{"formula": "La2Pt3Al4Si", "sg": "P-4m2", "xc": "r²SCAN", "mean Bader basin volume (La) [Å³]": 21.3, "mean Bader basin volume (Pt) [Å³]": 32.6, "mean Bader basin volume (Al) [Å³]": 7.7, "mean Bader basin volume (Si) [Å³]": 23.9}
{"formula": "Zr6FeTe2", "sg": "P-62m", "xc": "r²SCAN", "states at the Fermi level [per eV per atom]": 0.59}
{"formula": "K3Y2PuSe6", "sg": "C2/m, monoclinic", "xc": "r²SCAN+rVV10", "other spins edge below the valence band top [eV]": 0.96, "other spins edge above the conduction band bottom [eV]": 0.61}
{"formula": "CuNb2Se4", "sg": "P3m1", "xc": "r²SCAN+rVV10", "states at the Fermi level [per eV per atom]": 0.42}